DFT results

We ran r²SCAN on ZrRhPdCu (F-43m) and found that its enthalpy of formation is -0.6 eV per atom.